DFT results

According to r2SCAN, Sr5P9 in Fdd2 has a Drude plasma energy ħΩ_p of 1.09 eV, a root mean square (RMS) electron velocity on the Fermi surface of 2.28 ×10⁵ m/s, a ρλ of 99.6 ×10⁻¹⁶ Ω m², a lowest Drude plasma frequency of 0.77 eV, a ħω_p (max) of 1.41 eV and a figure of merit ρλ along the optimal transport axis of 64.8 ×10⁻¹⁶ Ω m².
According to HSE06, Sr2Ru7O18 in P-1 has a calculated energy gap of 1.09 eV.